Relaxed structures from a DFT study of Ni(dmap)2 adsorbed on Ni/Si-terminated NiSi(111) precovered with 3.9 CH3 per nm²

They can include metastable forms and reference structures, such as a clean host or a free molecule. Learned potentials proposed many of the starting structures, and made any amorphous part.

A slab (C16H42N2Ni57O2Si64), relaxed in rev-vdW-DF2 with the first 68 atoms held:
183
Lattice="12.7812 0 0 -2.3901 12.0786 0 0 0 27.5" pbc="T T F"
Si 12.391 1.375 6
Si 5.402 4.395 6
Si 11.195 7.415 6
Si 4.207 10.434 6
Ni 7.761 0.351 6.214
Ni 0.773 3.371 6.214
Ni 6.566 6.391 6.214
Ni -0.422 9.41 6.214
Si 2.795 2.331 6.349
Si 8.588 5.351 6.349
Si 1.6 8.37 6.349
Si 7.393 11.39 6.349
Si 8.068 2.721 6.425
Si 1.08 5.741 6.425
Si 6.873 8.76 6.425
Si -0.115 11.78 6.425
Ni 10.09 1.681 6.56
Ni 3.102 4.701 6.56
Ni 8.895 7.721 6.56
Ni 1.907 10.74 6.56
Si 5.46 0.657 6.774
Si 11.253 3.677 6.774
Si 4.265 6.697 6.774
Si 10.058 9.716 6.774
Ni 4.741 2.824 7.511
Ni 10.534 5.844 7.511
Ni 3.546 8.863 7.511
Ni 9.339 11.883 7.511
Ni 1.213 1.257 7.78
Ni 7.007 4.277 7.78
Ni 0.018 7.296 7.78
Ni 5.811 10.316 7.78
Si 7.483 0.404 8.517
Si 0.494 3.424 8.517
Si 6.288 6.443 8.517
Si -0.701 9.463 8.517
Ni 8.646 2.4 8.731
Ni 1.658 5.42 8.731
Ni 7.451 8.439 8.731
Ni 0.463 11.459 8.731
Si 10.668 1.36 8.866
Si 3.16 1.75 8.942
Si 3.68 4.379 8.866
Si 8.953 4.77 8.942
Si 9.473 7.399 8.866
Si 1.965 7.789 8.942
Si 2.485 10.419 8.866
Si 7.758 10.809 8.942
Ni 5.182 0.71 9.077
Ni 10.975 3.73 9.077
Ni 3.987 6.749 9.077
Ni 9.78 9.769 9.077
Si 6.345 2.706 9.291
Si -0.643 5.725 9.291
Si 5.15 8.745 9.291
Si -1.838 11.765 9.291
Ni -0.167 1.853 10.028
Ni 5.627 4.873 10.028
Ni -1.362 7.892 10.028
Ni 4.432 10.912 10.028
Ni 9.087 0.286 10.296
Ni 2.099 3.305 10.296
Ni 7.892 6.325 10.296
Ni 0.903 9.345 10.296
Si 8.368 2.453 11.033
Si 1.38 5.472 11.033
Si 7.173 8.492 11.033
Si 0.185 11.512 11.033
Ni 3.748 1.434 11.205
Ni 9.516 4.475 11.255
Ni 2.561 7.494 11.26
Ni 8.36 10.511 11.268
Si 11.051 0.781 11.366
Si 11.56 3.431 11.395
Si 4.051 3.806 11.448
Si 4.602 6.436 11.419
Si 9.839 6.834 11.438
Si 2.846 9.851 11.427
Si 5.747 0.366 11.452
Ni 6.055 2.729 11.543
Si 10.371 9.431 11.456
Ni -0.907 5.764 11.588
Ni 4.897 8.786 11.571
Ni -2.082 11.797 11.57
Si 0.253 7.771 11.744
Si 6.071 10.771 11.727
Si 1.475 1.721 11.79
Si 7.201 4.768 11.772
Ni 7.633 0.873 12.697
Ni 0.69 3.93 12.694
Ni 6.478 7.021 12.732
Ni 9.89 2.275 12.773
Ni 2.941 5.336 12.801
Ni -0.546 9.976 12.761
Ni 8.775 8.358 12.856
Ni 1.761 11.392 12.872
Ni 11.489 0.317 13.532
Si 3.502 1.426 13.551
Si 9.161 4.373 13.613
Ni 10.348 6.431 13.617
Si 2.207 7.403 13.611
Ni 3.336 9.454 13.591
Si 7.964 10.348 13.647
Ni 4.586 3.486 13.674
Si 6.646 2.547 13.83
Si 11.8 2.598 13.792
Ni 6.848 4.745 13.946
Si 4.858 5.862 13.915
Ni -0.135 7.687 13.895
Ni 5.638 10.593 13.851
Ni 1.113 1.681 13.992
Si -0.441 5.497 13.99
Si -1.667 11.503 13.981
Si 3.669 11.734 14.148
Si 9.312 0.5 14.236
Si 10.623 8.745 14.192
Si 2.399 3.652 14.313
Si 8.182 6.644 14.319
Si 5.146 8.354 14.338
Si 1.173 9.614 14.319
Ni 0.056 3.737 15.29
C 1.253 0.176 15.717
H 1.281 1.309 15.823
O 9.203 0.965 15.853
C 5.923 0.154 15.993
H 9.787 3.298 16.032
O 2.153 3.971 15.983
H -0.152 11.908 16.048
H 11.272 1.065 16.073
C 10.339 9.131 16.062
H 5.116 0.879 16.179
H 3.882 5.081 16.221
C 7.998 6.732 16.219
C 1.171 9.677 16.235
H 9.39 9.662 16.235
H 6.884 0.582 16.319
C 5.3 8.45 16.263
H 1.767 6.519 16.368
H -1.925 11.952 16.425
H 7.083 6.218 16.541
H -1.628 9.731 16.486
C 10.353 1.313 16.645
H 10.716 5.402 16.559
H 7.967 7.766 16.587
H 10.312 8.172 16.602
H 4.402 8.988 16.605
H 6.177 9.033 16.581
H 2.055 9.115 16.573
H 1.25 10.697 16.635
H 3.352 11.321 16.582
H 5.77 4.234 16.736
H 8.851 6.221 16.686
H 5.326 7.464 16.749
H 0.282 9.194 16.662
C 3.001 4.801 16.828
C 10.319 2.837 16.879
N 11.635 3.554 17
C 2.261 6.062 17.24
H 6.484 2.73 17.333
C 11.31 4.955 17.365
H -0.547 5.534 17.473
C 5.766 3.526 17.578
H 7.899 11.479 17.634
H 2.965 6.793 17.664
H 0.005 1.959 17.805
N 4.437 2.958 17.759
H 9.734 3.051 17.799
C 10.28 0.465 17.908
C 3.45 3.991 18.041
H 1.497 5.849 18.006
C -0.328 2.967 18.082
H 0.556 3.595 18.233
H 10.741 4.984 18.316
H 9.339 0.673 18.442
H 2.56 3.506 18.472
H 6.12 4.057 18.495
H 11.119 0.655 18.591
H 5.187 1.173 18.568
C 4.447 1.948 18.808
H 3.83 4.704 18.814
H 3.457 1.471 18.877
H 11.878 2.92 19.027
H 4.702 2.373 19.808
